{"formula": "YAuSnTe3", "sg": "P21/m", "case": "197Au Mössbauer spectrum", "xc": "r2SCAN+rVV10", "Au quadrupole splitting [mm/s]": 2.50, "principal EFG component Vzz at the Au site [×10²¹ V/m²]": 22.5, "asymmetry parameter of the electric field gradient at Au": 0.55}
{"formula": "BiIrNiO6", "sg": "P4_2nm", "case": "193Ir Mössbauer spectrum", "xc": "r²SCAN", "Ir quadrupole splitting [mm/s]": 2.88, "principal EFG component Vzz at the Ir site [×10²¹ V/m²]": 18.3, "asymmetry parameter of the electric field gradient at Ir": 0.33}
{"formula": "AuBPd4", "sg": "C2/c", "case": "197Au Mössbauer spectrum", "xc": "r²SCAN", "Au quadrupole splitting [mm/s]": 0.10, "principal EFG component Vzz at the Au site [×10²¹ V/m²]": 0.91, "asymmetry parameter of the electric field gradient at Au": 0.21}
{"formula": "Ga8Ir2Mn", "sg": "C2/m", "case": "193Ir Mössbauer spectrum", "xc": "r²SCAN", "Ir quadrupole splitting [mm/s]": 2.13, "principal EFG component Vzz at the Ir site [×10²¹ V/m²]": 12.9, "asymmetry parameter of the electric field gradient at Ir": 0.66}
{"formula": "IrS3Sn", "sg": "P2_1/m", "case": "193Ir Mössbauer spectrum", "xc": "r2SCAN+rVV10", "Ir quadrupole splitting [mm/s]": 1.55, "principal EFG component Vzz at the Ir site [×10²¹ V/m²]": 9.94, "asymmetry parameter of the electric field gradient at Ir": 0.29}
{"formula": "Au2Hf3PtZn3", "sg": "P-62m", "case": "197Au Mössbauer spectrum", "xc": "r²SCAN", "Au quadrupole splitting [mm/s]": 2.66, "principal EFG component Vzz at the Au site [×10²¹ V/m²]": 25.1, "asymmetry parameter of the electric field gradient at Au": 0.00}
{"formula": "AuP2", "sg": "C2/c", "case": "197Au Mössbauer spectrum", "xc": "r²SCAN", "Au quadrupole splitting [mm/s]": 3.78, "principal EFG component Vzz at the Au site [×10²¹ V/m²]": 35.5, "asymmetry parameter of the electric field gradient at Au": 0.16}
{"formula": "IrRhW2", "sg": "Pmmm", "case": "193Ir Mössbauer spectrum", "xc": "r²SCAN", "Ir quadrupole splitting [mm/s]": -1.05, "principal EFG component Vzz at the Ir site [×10²¹ V/m²]": -6.65, "asymmetry parameter of the electric field gradient at Ir": 0.39}
{"formula": "In3IrLa", "sg": "Pnma", "case": "193Ir Mössbauer spectrum", "xc": "r²SCAN", "Ir quadrupole splitting [mm/s]": 0.58, "principal EFG component Vzz at the Ir site [×10²¹ V/m²]": 3.77, "asymmetry parameter of the electric field gradient at Ir": 0.05}
{"formula": "Mg2AuZn3", "sg": "Fmmm", "case": "197Au Mössbauer spectrum", "xc": "r²SCAN", "Au quadrupole splitting [mm/s]": 2.32, "principal EFG component Vzz at the Au site [×10²¹ V/m²]": 21.8, "asymmetry parameter of the electric field gradient at Au": 0.12}
{"formula": "Ba2Pd3AuSb4", "sg": "P-4m2", "case": "197Au Mössbauer spectrum", "xc": "r2SCAN+rVV10", "Au quadrupole splitting [mm/s]": -0.26, "principal EFG component Vzz at the Au site [×10²¹ V/m²]": -2.49, "asymmetry parameter of the electric field gradient at Au": 0.00}
{"formula": "IrLa2", "sg": "Pnma", "case": "193Ir Mössbauer spectrum", "xc": "r²SCAN", "Ir quadrupole splitting [mm/s]": 1.25, "principal EFG component Vzz at the Ir site [×10²¹ V/m²]": 7.68, "asymmetry parameter of the electric field gradient at Ir": 0.58}
{"formula": "Hf2FeAu", "sg": "P4/mmm", "case": "197Au Mössbauer spectrum", "xc": "r²SCAN", "Au quadrupole splitting [mm/s]": -1.93, "principal EFG component Vzz at the Au site [×10²¹ V/m²]": -18.2, "asymmetry parameter of the electric field gradient at Au": 0.00}
{"formula": "AuLi7N2", "sg": "Cmmm", "case": "197Au Mössbauer spectrum", "xc": "r²SCAN", "Au quadrupole splitting [mm/s]": 0.54, "principal EFG component Vzz at the Au site [×10²¹ V/m²]": 4.56, "asymmetry parameter of the electric field gradient at Au": 0.86}
{"formula": "AuI2Rb", "sg": "R-3m", "case": "197Au Mössbauer spectrum", "xc": "r2SCAN+rVV10", "Au quadrupole splitting [mm/s]": -4.13, "principal EFG component Vzz at the Au site [×10²¹ V/m²]": -38.9, "asymmetry parameter of the electric field gradient at Au": 0.00}
{"formula": "Au2SnTe3", "sg": "Imm2", "case": "197Au Mössbauer spectrum", "xc": "r2SCAN+rVV10", "Au quadrupole splitting [mm/s]": -0.79, "principal EFG component Vzz at the Au site [×10²¹ V/m²]": -6.70, "asymmetry parameter of the electric field gradient at Au": 0.84}